Simulation summary

Calculations on the (11-20) face of Zr3TaC2N2 (R-3m) (6.4 Å thick film) with r²SCAN+SOC (remark: doubtful: it includes the strain energy of another functional's geometry) yield a surface energy σ of 3.16 J/m2.
With PBEsol, we obtain for the (101) surface of LaAuO (P4/nmm) (10.6 Å film) an ionization potential (IP) of 3.98 eV.
Calculations on a neutral Mg-on-Ag antisite in CsMgAgS2 (Cmme) (30-atom cell, from the pure elements) with PBEsol yield a defect formation enthalpy ΔH_f of 0.36 eV.
Calculations on the (010) face of W4Mo2C3 (Cm) (18.0 Å thick film) with LDA yield a near-Fermi-level density of states (DOS, window half-width ≈ 0.2 eV) of 0.658 states/eV per atom.
With optB88-vdW, we obtain for In substituting for Ge (site 10 of 12) in SnGe3 (Cm) (1 in 36) a near-Fermi-level density of states (DOS, window half-width ≈ 0.4 eV) of 0.118 states/eV per atom.
With HISS, we obtain for La2AuIn8 (P4/mmm) a near-Fermi-level density of states (DOS, window half-width ≈ 0.4 eV) of 0.338 states/eV per atom.
With r2SCAN, we obtain for the (110) surface of Y5PdIn4 (P4/mmm) (5.0 Å film) a computed electronic band gap of 0.00 eV.
With MS2, we obtain for the (110) face of RbKNaSb (F-43m) (5.8 Å thick film) an ionization potential (IP) of 1.94 eV.
Calculations on the (110) face of Mg4ZrAg5 (P4/mmm) (4.5 Å thick film) with r2SCAN yield an electron work function of 3.71 eV.
Calculations on substitutional zinc on the indium site (Zn_In) in Mg2Ag2In (P4/mbm) (1 in every 6 substituted) with r²SCAN+D3(BJ)-ATM (remark: doubtful) yield an energy of substitution of 0.53 eV.
Calculations on Sr4Pd8Bi3Sb (Fmm2) with PBEsol yield an atomic volume of 23.5 A^3/atom.
Calculations on BaPtGaSn2 (I4mm) with rMS-RPBEl yield a near-Fermi-level density of states (DOS, window half-width ≈ 0.4 eV) of 0.368 states/eV per atom.
With HSE06, we obtain for the (010) surface of CoPS (P21/c) (8.0 Å film) an ionization potential (IP) of 5.21 eV.
With PBEsol, we obtain for a neutral tellurium vacancy defect (Vac_Te) (site 1 of 3) in Sn4BiTe5 (R-3m) (30-atom supercell) (remark: doubtful: it relaxed to a cell whose proportions differ from the given one's by over 8%) a near-Fermi-level density of states (DOS, window half-width ≈ 0.4 eV) of 0.324 states/eV per atom.
Calculations on substitutional selenium on the sulfur site (Se_S) (site 3 of 6) in HfTaSnS6 (P3m1) (1 in every 24 substituted) with r²SCAN+D3(BJ) yield a unit cell dimension a of 3.559 Å, a lattice constant c of 17.78 Å, a mean dopant-site bond length (CN = 3) of 2.645 Å and a per-atom volume change ΔV/V_0 of 0.710 %.
With HSE06, we obtain for LaGe2NbO8 (I-4) a computed maximum bandgap in the neighbourhood of the Fermi energy of 4.133 eV and a computed HOMO-LUMO energy gap ΔE_HL of 4.133 eV.